Computed values

Bi₂Ge₂O₇ (C2/m); HSE; mean atomic volume 14.9 Å^3/atom
Na₅H₄F (C2/m); SevenNet-l3i5 (machine-learned potential); mean atomic volume 14.1 Å^3/atom
CsMgP (P4/nmm); LDA; mean atomic volume 27.1 Å^3/atom
ZnBeSe₂ (I4̄2d); GGA-PBEsol; mean atomic volume 19.4 Å^3/atom
Ge₉C (R3m); GFN1-xTB (tight binding); mean atomic volume 22.0 Å^3/atom
Ge₇S₃Se₄ (R3m); PBEsol0; mean atomic volume 21.3 Å^3/atom
Ta₂HfW₅ (P4̄m2); HSE; mean atomic volume 16.8 Å^3/atom
PbSn (R3̄m); HSE; mean atomic volume 38.4 Å^3/atom
YRh₂Al₂ (Fmmm); GGA-PBEsol; mean atomic volume 17.5 Å^3/atom
InAl₂ (R3̄m); HSE; mean atomic volume 23.3 Å^3/atom
Mo3WO12 (Cm), at 6 GPa; PET-MAD-S 1.6 (machine-learned potential); mean atomic volume 13.5 Å^3/atom
Pb2Ge3C (Cm); r²SCAN; mean atomic volume 24.0 Å^3/atom